Compound & Space group & System & Method & Remark & Result \\
\hline
HfCoPtSi2 & Cmme & - & r2SCAN & - & magnetic moment 0.18 μB/atom \\
HfTi2MoO8 & Imm2 & - & r²SCAN+rVV10 & - & density of states within about 0.4 eV of the Fermi level 0.188 states/eV per atom; spin polarisation near the Fermi level 95.68 %; largest spin moment on one atom 1.556 μB \\
PbSi2C3 & P3m1 & - & PET-OMAD-S+D3(BJ) (machine-learned potential) & - & volume 12.5 Å³/atom \\
IrCoGeSi & P2_1 & under uniaxial strain of +2% in the [001] direction, other dimensions fixed & r2SCAN & - & mean distance to the nearest neighbour 2.314 Å; shortest distance from Si to its first shell of neighbours 2.290 Å; longest distance from Si to its first shell of neighbours 3.129 Å \\
AlIn3NSb3 & R3m & -1.2% biaxial strain in the (0001) plane & PET-MAD-S 1.6 (machine-learned potential) & - & energy relative to the unstrained cell 2.465 meV/atom; mean in-plane stress, positive in tension -1.214 GPa \\
Ga2Al2BP5 & R3m & - & GFN1-xTB (tight binding) & without LO-TO splitting & highest zone-center phonon 649 cm-1 \\
Ti3C2Ge MAX phase & - & - & r2SCAN & - & density of states within about 0.4 eV of the Fermi level 0.304 states/eV per atom \\
LiAg7O4 & R-3m & - & r2SCAN & - & electron effective mass 1.08 m_e \\
molybdenum diselenide & - & 2D sheet, biaxial in-plane strain ε = +3% & PET-OMAD-S (machine-learned potential) & - & lowest optical phonon at the zone centre (negative if imaginary) 159.1 cm⁻¹ \\
WHfO4 & P2_1/c & - & PET-MAD-S 1.6 (machine-learned potential) & without LO-TO splitting & highest zone-center phonon 704 cm-1 \\
TiSnS4 & P-3m1 & - & GW (G₀W₀@PBE) & - & calculated band gap 1.14 eV \\
SrCaTi2O6 & P4/mmm & - & LDA & - & calculated band gap 1.82 eV \\
ZnAl2 & P-3m1 & under biaxial strain of -1% in the (0001) plane & PBE & doubtful: the k-mesh, or the interpolation on it, may be too coarse & lattice constant c 7.013 Å; density 4.170 g/cm³; longest distance from Zn to its first shell of neighbours 2.829 Å; strain normal to the (0001) plane 0.314 % \\
CaTi4Se8 & R-3m & constrained to the CaTi4S8 lattice & optB88-vdW & - & density of states within about 0.4 eV of the Fermi level 0.482 states/eV per atom \\
chromium mononitride & P6_3/mmc & constrained to the WN lattice & PBEsol & - & magnetic moment 0.24 μB/atom \\
CsLaNi4As4 & C2/m & - & PBEsol & - & volume 18.9 Å³/atom \\